Computed values

crystal & symmetry & system & functional & result \\
\hline
Be12Ti & I4/mmm & - & PET-OMAD-S (machine-learned potential) & volume 8.5 Å³ per atom \\
Fe₃Ni₇Pt₂ & Pmmm, No. 47 & - & MACE-MPA-0 (machine-learned potential) & volume 12.1 Å³ per atom \\
Ag₅AsInO₆ & P312, No. 149 & +1.5% biaxial strain in the (0001) plane & SevenNet-0 (machine-learned potential) & energy relative to the unstrained cell 3.434 meV/atom; mean in-plane stress, positive in tension 2.528 GPa \\
BaHfO₆PbSr & F4̄3m, No. 216 & - & PBE & lowest optical phonon at the zone centre (negative if imaginary) -153.5 cm⁻¹ \\